Computed values

ordered Sc0.5In0.25Al0.25N (space group Cm, #8)
functional: r2SCAN meta-GGA
lattice parameter a: 10.45 Å
cell length b: 3.146 Å
lattice constant c: 5.430 Å
∠(a, c) of the conventional cell: 99.58 deg

Sc2InN3 (space group I4/mmm, #139)
functional: DFT (PBE)
lattice parameter a: 3.227 Å
lattice constant c: 13.80 Å
mass per unit volume: 5.702 g cm⁻³
nearest-neighbor distance averaged over all atoms: 2.232 Å
minimum nearest-neighbour distance: 2.207 Å

zinc-blende GaAs (space group F-43m), Zn substituting for Ga, 1 in 16
functional: DFT (PBE)
lattice parameter a: 5.739 Å
average of the 4 shortest interatomic distances from the doping site: 2.463 Å
ΔV/V (per-atom volumes): -0.300 %

ordered Ta0.5Nb0.5C (space group R-3m, #166)
functional: DFT (PBE)
lattice parameter a: 3.166 Å
lattice constant c: 15.51 Å
mass per unit volume: 11.02 g cm⁻³
nearest-neighbor distance averaged over all atoms: 2.234 Å
minimum nearest-neighbour distance: 2.230 Å

LaPtInSi2 (space group Pmm2, #25)
functional: DFT (PBE)
lattice parameter a: 4.380 Å
cell length b: 4.531 Å
lattice constant c: 10.40 Å

Sc2AgTiN4 (space group P-6m2)
functional: DFT (PBEsol)
lattice parameter a: 3.578 Å
lattice constant c: 9.202 Å

BaSr2MgGe2O8 (space group P-3m1, #164), N dopant on an O site (2-fold site), 1 in 16
functional: DFT (PBE)
lattice parameter a: 5.678 Å
lattice constant c: 7.244 Å
mean nearest-neighbor distance d_NN of the dopant site: 1.808 Å
ΔV/V (per-atom volumes): 0.532 %

ordered Mg0.5Zn0.5WO4 (space group P2, #3), Cl dopant on an O site (site 4 of 4), 1 in 16
functional: DFT (PBE)
lattice parameter a: 4.818 Å
cell length b: 5.833 Å
lattice constant c: 5.140 Å
mean nearest-neighbor distance d_NN of the dopant site: 2.382 Å
ΔV/V (per-atom volumes): 5.980 %

ThNi2B2C (space group Fmmm, #69)
functional: r2SCAN meta-GGA
lattice parameter a: 5.209 Å
cell length b: 5.218 Å
lattice constant c: 10.11 Å
mass per unit volume: 9.256 g cm⁻³
nearest-neighbor distance averaged over all atoms: 1.891 Å
mean separation ⟨d⟩ between thorium and its 4 closest neighbors: 2.607 Å

melilite-type Ba2ZnGe2O7, Ga dopant on a Ge site, 1 in 4
functional: r2SCAN meta-GGA
lattice parameter a: 8.418 Å
lattice constant c: 5.538 Å
average of the 4 shortest interatomic distances from the doping site: 1.848 Å
ΔV/V (per-atom volumes): 0.469 %

ordered Ta0.5Nb0.5N (space group Pmc21, #26), Ti dopant on a Ta site, 12.5% Ti
functional: DFT (PBE)
lattice parameter a: 3.215 Å
cell length b: 5.696 Å
lattice constant c: 5.675 Å
average of the 4 shortest interatomic distances from the doping site: 2.070 Å
ΔV/V (per-atom volumes): -0.238 %

Si16Ge15S (space group R3m, #160)
functional: DFT (PBEsol)
lattice parameter a: 7.876 Å
lattice constant c: 38.23 Å

alpha-silicon nitride, Ce dopant on a Si site (site 2 of 2), 1 in 12
functional: DFT-LDA
lattice parameter a: 7.961 Å
lattice constant c: 5.635 Å
average of the 4 shortest interatomic distances from the doping site: 2.144 Å
ΔV/V (per-atom volumes): 5.917 %

GaAl3Sb2As2 (space group Pm)
functional: r2SCAN meta-GGA
lattice parameter a: 6.878 Å
cell length b: 4.180 Å
lattice constant c: 7.229 Å

ordered In0.5Ga0.5P0.5As0.5 (space group Pmm2, #25), Sn dopant on an In site, 1 in 8
functional: DFT (PBE)
lattice parameter a: 4.146 Å
cell length b: 4.144 Å
lattice constant c: 5.886 Å
average of the 4 shortest interatomic distances from the doping site: 2.618 Å
ΔV/V (per-atom volumes): 1.122 %

Sb4S3Te3, sheet
functional: DFT (PBE)
lattice parameter a: 4.089 Å
cell length b: 7.282 Å
vertical height h between the lowest and highest atoms: 7.246 Å